| compound | case | functional | remark | ⁷¹Ga quadrupole coupling constant (C_Q) [MHz] |
|---|---|---|---|---|
| InGaZnO$_{4}$ (amorphous) | Ga atom (bonded to 4 O; 4.00 Å from the defect) at an O vacancy (charge +2; the missing O was bonded to 3 In and 1 Zn; nearest metals Zn at 1.7 Å, In at 2.2 Å, In at 2.3 Å, Ga at 3.1 Å and Ga at 3.3 Å) | HSE06 on r2SCAN geometries | such values missed their lab check; a learned potential made the glass; includes a lasting rearrangement of the glass | 23.4 |